SiGe3 [P-4m2, no. 115] by GGA-PBE → mass density 4.476 g/cm^3, mean nearest-neighbour (NN) spacing 2.446 Å, mean nearest-neighbour (NN) distance of germanium for a coordination number of 4 2.463 Å, mean nearest-neighbour (NN) distance of silicon for a coordination number of 4 2.435 Å